a Ga dangling bond with two Sb and one O back-bond near the Al₂O₃/Ga-terminated GaSb(001) interface (0.0 Å deep in GaSb, from interface 1 at its cation-terminated top (001) face bordering Al₂O₃) was studied in HISS (remark: one site in one model; a metastable level in HSE06; the same calculation in HSE06 failed its lab check on Si and SiC), where its transition level above valence band of GaSb (+1/0) equals 0.65 eV and its transition level above valence band of GaSb (0/-1) equals 0.46 eV.